Calculated properties

crystal, symmetry, system, theory, mean outward shift of the defect site's first shell of neighbours [Å], largest shift of a host atom [Å]
VO2(R), -, "Va_V^0, 24-atom supercell", PBEsol, 0.117, 0.298
ScInAl2O6, R3, "Vac_In^0, 40-atom supercell", PBE, 0.129, 0.220
MgZnSiO4, Imma, "neutral Si-on-Mg antisite, 28-atom cell", r2SCAN, 0.014, 0.407
perovskite KMgF3, -, "Vac_F^0, 35-atom supercell", PBEsol, 0.006, 0.040
In3AlP2Sb2, R3m, "Vac_Al^0, 32-atom supercell", PBEsol, -0.463, 2.041
GaAl3O6, R3, "Vac_Ga^0, 40-atom supercell", PBEsol, 0.128, 0.219
InAl2Sb2As, P3m1, "Vac_Sb^0 (next to 3 Al and 1 In), 24-atom supercell", PBEsol, -0.200, 0.845
WO3, P4/mmm, "neutral W vacancy, under -1% of biaxial strain in the (001) plane, 32-atom cell", PBEsol, -0.065, 0.223
cubic ZnIn2S4, Fd-3m, "neutral Zn-on-In antisite, 28-atom cell", PBE, -0.077, 0.096
8H-ZnS, -, "Vac_S^0 (site 1 of 4), 48-atom supercell", r2SCAN, -0.267, 0.542
TiMoCN, P3m1, "neutral N vacancy (next to 6 Mo), 32-atom cell", PBEsol, 0.040, 0.083
bcc Fe, Im-3m, "Vac_Fe^0, 32-atom supercell", PBE, -0.074, 0.074
SnC, P63mc, "neutral Sn vacancy (site 1 of 2), 32-atom cell", r2SCAN, 0.212, 0.224
WC-type NbN, P-6m2, "Vac_Nb^0, 36-atom supercell", r2SCAN, 0.112, 0.164
In4Te2SeS, P3m1, "Te_In^0 (site 1 of 4), 32-atom supercell", PBE+D3(BJ), 0.145, 0.371
ThSi2, I4_1/amd, "Vac_Th^0, 30-atom supercell", r2SCAN, -0.026, 0.036
InGa5N6, Pm, "In_Ga^0 (site 3 of 5), 24-atom supercell", PBE, 0.135, 0.164
ZrTiN2, Pmmn, "Vac_N^0 (next to 2 Ti and 4 Zr), 32-atom supercell", PBE, 0.057, 0.099
HfNbCN, R3m, "Vac_N^0, 28-atom supercell", r2SCAN, 0.057, 0.076
VSiC2, P3m1, "neutral Si vacancy (site 1 of 2), 32-atom cell", r2SCAN, 0.239, 0.240
TiSi3O8, C2/m, "Ti_Si^0 (site 2 of 2), 36-atom supercell", PBE, 0.117, 0.134
MgBeZn2S4, R3m, "Vac_Zn^0 (site 1 of 2), 32-atom supercell", PBEsol, -0.086, 0.176
MgCd, P3m1, "Vac_Cd^0 (site 3 of 3), 24-atom supercell", PBE, -0.026, 0.057
MgScGaO4, Imma, "neutral O vacancy (next to 2 Ga, 1 Mg and 1 Sc), 28-atom cell", r2SCAN, -0.012, 0.691
In3GaTe2Se2, P3m1, "In_Ga^0, 32-atom supercell", PBE+D3(BJ), 0.126, 0.191
Hf5CN4, Immm, "Vac_N^0 (site 2 of 2), 30-atom supercell", PBEsol, 0.048, 0.061
MgInAlO4, R3m, "In_Al^0, 28-atom supercell", PBE, 0.184, 0.203
SnSi2Ge3, Imm2, "Si_Sn^0, 30-atom supercell", PBE, -0.181, 0.185
TaWMo5P7, P3m1, "Ta_P^0 (site 3 of 7), 42-atom supercell", PBE, 0.197, 0.381
tetragonal WSi2, -, "Vac_Si^0, 27-atom supercell", PBE, -0.012, 0.135
Cd3Hg3Se5Te, P3m1, "Vac_Se^0 (site 3 of 5), 36-atom supercell", PBEsol, -0.203, 1.584
eta2-AlCu, C2/m, "neutral Cu-on-Al antisite (next to 5 Al and 6 Cu), 30-atom cell", PBE, -0.029, 0.130